Computed values

At the r2SCAN level, La$_3$Cu$_2$Ga$_4$ in Cm shows a formation enthalpy of -0.58 eV atom⁻¹.
According to r2SCAN+rVV10, C$_5$H$_{12}$N$_2$S in C2/c has a mean C Bader volume of 8.6 Å³, a mean H Bader volume of 6.2 Å³, a mean N Bader volume of 10.9 Å³ and a mean S Bader volume of 30.3 Å³.
According to r2SCAN, Cs2Ti(BO3)2 in R-3m has an ab-plane effective electron mass of 1.3 m_0 and an electron m* (∥ c) of 21 m_0.
At the r2SCAN level, Ni$_2$Al$_5$ in C2/c shows a (ρλ)_max (worst transport axis) of 22.6 ×10⁻¹⁶ Ω m².
At the r2SCAN level, Ca$_5$Zn$_2$Al in I4/mcm shows a local magnetic moment on Al of 0.11 μ_B.
At the r2SCAN+U level, KPuSnF$_6$ in P3 shows a principal EFG component V$_{zz}$ at the K site of 3.48 ×10²¹ V/m², an asymmetry parameter η of the K EFG tensor of 0.00, an absolute value of eQV_zz/h at the potassium nucleus of 5.07 MHz, a highest NQR transition frequency for K of 2.54 MHz, a principal EFG component V$_{zz}$ at the Sn site of -7.90 ×10²¹ V/m² and an asymmetry parameter η of the Sn EFG tensor of 0.00.
According to r2SCAN, Mg$_4$Pd$_5$Sn$_6$ in R3m has a width of the hyperbolic frequency range of 0.00 eV and an average interband contribution to Im(ε) in the 800–2500 nm range of 27.
At the r2SCAN level, monoclinic terbium oxide hydroxide (remark: 4f levels left out) shows a ∂E$_g$/∂p of 26.4 meV/GPa, a theoretical band-gap deformation potential dE_g/d ln V of -3.12 eV, a theoretical derivative of the smallest direct gap with respect to ln V of -3.23 eV and a bulk modulus (K) of 118 GPa.